DFT results

Compound	Symmetry	experiment	Theory	Result
BeH₂O₂	P4̄m2	BeH2O2 (P212121): density 1.92 g/cm³ (298 K), cohesive energy 517.98 kcal/mol (single crystal, atomization enthalpy at 298.15 K)	r²SCAN+rVV10	density 2.18 g cm⁻³; E_compound − E_competing phases 124 meV per atom; atomisation energy per atom 4.58 eV atom⁻¹
B₄CCsN₃	P6₃/mmc	-	DFT (r2SCAN)	density 2.81 g cm⁻³; atomisation energy per atom 6.29 eV atom⁻¹
Al₃InN₄	Pmn2₁	-	DFT (r2SCAN)	density 4.54 g cm⁻³; E_compound − E_competing phases 22 meV per atom; atomisation energy per atom 5.27 eV atom⁻¹
Ba₃F₁₄Ni₂	C2/m	-	r²SCAN+U	density 4.83 g cm⁻³; E_compound − E_competing phases 10 meV per atom
BrCl₂Cr₂I	Pm	-	r²SCAN+rVV10	density 3.93 g cm⁻³; atomisation energy per atom 3.27 eV atom⁻¹
EuIr₂Sb₂	P4/nmm	-	DFT (r2SCAN)	density 11.99 g cm⁻³; E_compound − E_competing phases -3 meV per atom; atomisation energy per atom 4.92 eV atom⁻¹; N(EF) 0.50 per eV per atom
CaNi2As2	I4/mmm	-	DFT-PBE	density 6.07 g cm⁻³; E_compound − E_competing phases -36 meV per atom; atomisation energy per atom 4.14 eV atom⁻¹; N(EF) 0.50 per eV per atom
LaZrNb8	P4/nmm	-	DFT-PBE	density 7.98 g cm⁻³; E_compound − E_competing phases 36 meV per atom; atomisation energy per atom 6.60 eV atom⁻¹; N(EF) 1.50 per eV per atom
BeEu₂F₂Si	R3m	-	hybrid DFT (HSE06)	density 5.61 g cm⁻³
CsCl-type HRb	-	HRb (Fm-3m): cohesive energy 1.82 eV per atom; HRb (rock-salt, Fm-3m): density 2.59 g/cm³	r²SCAN+rVV10	density 3.26 g cm⁻³; E_compound − E_competing phases 20 meV per atom; atomisation energy per atom 1.84 eV atom⁻¹
Y7S8	Fm-3m	-	r²SCAN+rVV10	density 4.39 g cm⁻³; E_compound − E_competing phases -4 meV per atom; atomisation energy per atom 6.05 eV atom⁻¹; N(EF) 0.31 per eV per atom
MoRe₂Se₄	P1̄	-	r²SCAN+rVV10	density 8.81 g cm⁻³; E_compound − E_competing phases -35 meV per atom; atomisation energy per atom 5.24 eV atom⁻¹
α-O₃Rh₂	-	density 8.2 g/cm³ (hexagonal, 298 K)	DFT (r2SCAN)	density 7.97 g cm⁻³; E_compound − E_competing phases 7 meV per atom; atomisation energy per atom 4.77 eV atom⁻¹
CuScSe2	P3m1	CuScSe2 (trigonal, P-3): density 5.39 g/cm³ (X-ray)	DFT (r2SCAN)	density 5.29 g cm⁻³; E_compound − E_competing phases 12 meV per atom; atomisation energy per atom 4.53 eV atom⁻¹
FHfN	P2₁/c	-	DFT (r2SCAN)	density 9.45 g cm⁻³; E_compound − E_competing phases -56 meV per atom; atomisation energy per atom 6.86 eV atom⁻¹
K₂O₁₅Tl₁₀U₃	C2/m	-	DFT (r2SCAN)	density 8.62 g cm⁻³; E_compound − E_competing phases 22 meV per atom; atomisation energy per atom 4.64 eV atom⁻¹
Ba₂KNaO₈V₂	P3̄m1	-	DFT (r2SCAN)	density 4.17 g cm⁻³; E_compound − E_competing phases 37 meV per atom; atomisation energy per atom 5.53 eV atom⁻¹
O₂SbTl	C2/c	-	r²SCAN+rVV10	density 7.47 g cm⁻³; atomisation energy per atom 3.93 eV atom⁻¹
C11b CuHf₂	-	-	DFT (r2SCAN)	density 12.56 g cm⁻³; E_compound − E_competing phases -41 meV per atom; atomisation energy per atom 5.69 eV atom⁻¹; N(EF) 0.47 per eV per atom
LaRhGe3	I4mm	-	DFT (r2SCAN)	density 7.68 g cm⁻³; E_compound − E_competing phases -55 meV per atom; atomisation energy per atom 5.00 eV atom⁻¹; N(EF) 0.32 per eV per atom
CdCl₄Mg	P2/m	-	r²SCAN+rVV10	density 3.28 g cm⁻³; E_compound − E_competing phases 10 meV per atom; atomisation energy per atom 3.22 eV atom⁻¹
K₂O₃Si	Cmcm	K2O3Si (orthorhombic): density 2.417 g/cm³	DFT (r2SCAN)	density 2.59 g cm⁻³; E_compound − E_competing phases 15 meV per atom; atomisation energy per atom 5.00 eV atom⁻¹
Cu₂P₂Ti	P3̄m1	-	DFT (r2SCAN)	density 5.52 g cm⁻³; E_compound − E_competing phases -5 meV per atom; atomisation energy per atom 4.45 eV atom⁻¹; N(EF) 0.18 per eV per atom
Ir₂Sb₂ThZr	P2₁/m	-	r²SCAN+D4	density 12.46 g cm⁻³; E_compound − E_competing phases 207 meV per atom; N(EF) 0.29 per eV per atom
BeLiSi	P6₃/mmc	-	DFT-PBE	density 1.94 g cm⁻³; E_compound − E_competing phases 120 meV per atom; atomisation energy per atom 3.31 eV atom⁻¹; N(EF) 0.22 per eV per atom
Mg2Cu	Fddd	-	DFT (r2SCAN)	density 3.52 g cm⁻³; E_compound − E_competing phases -33 meV per atom; atomisation energy per atom 2.54 eV atom⁻¹; N(EF) 0.28 per eV per atom
UWO6	R-3	-	r²SCAN+D4	density 7.43 g cm⁻³; E_compound − E_competing phases 59 meV per atom
Tl2SnCl6	Fm-3m	-	r²SCAN+rVV10	density 5.11 g cm⁻³; E_compound − E_competing phases -81 meV per atom; atomisation energy per atom 3.09 eV atom⁻¹
LuYO2Cl2	P4mm	-	r²SCAN+rVV10	density 6.25 g cm⁻³; E_compound − E_competing phases 27 meV per atom; atomisation energy per atom 6.33 eV atom⁻¹
GaSiU	Imma	-	DFT (r2SCAN)	density 9.22 g cm⁻³; atomisation energy per atom 4.75 eV atom⁻¹; N(EF) 0.513 per eV per atom
CaP₃Ru₆Si	P6̄m2	-	DFT (r2SCAN)	density 8.25 g cm⁻³; E_compound − E_competing phases 39 meV per atom; atomisation energy per atom 5.66 eV atom⁻¹; N(EF) 0.52 per eV per atom
cubic Br₃CsSn	-	-	r²SCAN+rVV10	density 4.24 g cm⁻³; E_compound − E_competing phases 6 meV per atom; atomisation energy per atom 3.09 eV atom⁻¹